Simulation summary

[SevenNet-l3i5 (machine-learned potential)] CuBS2 (I-42d), Br substituting for S, 1 in 16: substitutional energy = 1.0 eV
[r2SCAN meta-GGA] andalusite (Al2SiO5), Hg incorporated on the Al sublattice (5-fold site), 1/8 substitution: substitutional energy = 10.0 eV
[r2SCAN+rVV10+SOC] W3MoS5Te3 (P3m1), Se incorporated on the Te sublattice (site 1 of 3), 1/9 substitution: substitutional energy = -1.0 eV
[MACE-MPA-0+D3(BJ) (machine-learned potential)] silver tetracyanoborate (P-43m), Pt incorporated on the B sublattice, 1/4 substitution: substitutional energy = 1.8 eV
[PET-OMat-S (machine-learned potential)] SrNbNO2 (Ima2), S substituting for N, 1 in 6: substitutional energy = 0.3 eV
[DFT-LDA] SnGe9Si2 (P-4m2), Sb incorporated on the Sn sublattice, 1/4 substitution (remark: doubtful: it includes the strain energy of another functional's geometry): substitutional energy = 0.5 eV
[TM] Ga3AlPAs3 (Pc), Be substituting for Al, 1 in 4 (remark: doubtful: it includes the strain energy of another functional's geometry): substitutional energy = 0.7 eV
[HSE06 hybrid DFT] Ba2CuTeO6 (I4/mmm), Se substituting for Te, 1 in 4: substitutional energy = 2.6 eV
[DFT (PBEsol)] Ga4Al3P7 (R3), Ge incorporated on the P sublattice (site 3 of 3), 1/21 substitution: substitutional energy = 1.7 eV
[DFT-LDA] Ca3ZnO (R-3m), Cl incorporated on the O sublattice, 1/7 substitution (remark: doubtful: it includes the strain energy of another functional's geometry): substitutional energy = 3.6 eV
[DFT-LDA] ScAl2CNO (R-3m), As incorporated on the O sublattice, 1/8 substitution (remark: doubtful: it includes the strain energy of another functional's geometry): substitutional energy = 8.5 eV
[TM] CrTi2Ge2 (P4/mbm), W incorporated on the Ti sublattice, 1/12 substitution (remark: doubtful: it includes the strain energy of another functional's geometry): substitutional energy = 1.8 eV
[optB88-vdW] BiSb5S2Te7 (P1), Sn incorporated on the Sb sublattice (site 2 of 5), 1/10 substitution (remark: doubtful: it includes the strain energy of another functional's geometry): substitutional energy = -0.2 eV
[SevenNet-l3i5 (machine-learned potential)] LaYBi2 (R-3m), P incorporated on the Bi sublattice, 1/14 substitution: substitutional energy = -1.2 eV
[WC] Ba2Au3AgGa4 (C222), Ca incorporated on the Ba sublattice, 1/6 substitution (remark: doubtful: it includes the strain energy of another functional's geometry): substitutional energy = 0.3 eV
[MACE-MPA-0 (machine-learned potential)] In3Ga3N5As (Cm), O incorporated on the N sublattice (site 4 of 5), 1/15 substitution: substitutional energy = -2.5 eV
[HSE06 hybrid DFT] 1T-platinum diselenide, Ir incorporated on the Pt sublattice, 1/18 substitution (remark: doubtful: it includes the strain energy of another functional's geometry): substitutional energy = 0.1 eV
[r2SCAN+rVV10+SOC] Pb7S3SeTe3 (Cm), Li incorporated on the Pb sublattice (site 4 of 7), 1/21 substitution (remark: doubtful: it includes the strain energy of another functional's geometry): substitutional energy = -0.6 eV
[r2SCAN meta-GGA] Cd5Zn2Se3Te4 (P1), Li incorporated on the Cd sublattice (site 5 of 5), 1/10 substitution: substitutional energy = -0.1 eV
[DFT (PBEsol)] PdGeS (Pca21), P incorporated on the Ge sublattice, 1/8 substitution: substitutional energy = 0.3 eV
[SG4] LaPt4Pd (P-6m2), In substituting for Pd, 1 in 6 (remark: doubtful: it includes the strain energy of another functional's geometry): substitutional energy = 0.0 eV
[WC] Rb2ZnGeSe4 (I-42m), Li substituting for Zn, 1 in 4 (remark: doubtful: it includes the strain energy of another functional's geometry): substitutional energy = 0.0 eV
[r2SCAN meta-GGA] CaLa2Se4 (P2/m), Bi incorporated on the Ca sublattice, 1/4 substitution: substitutional energy = 5.1 eV
[SevenNet-0 (machine-learned potential)] Sr2HgPBi (P-1), Sn substituting for Bi, 1 in 6: substitutional energy = 0.4 eV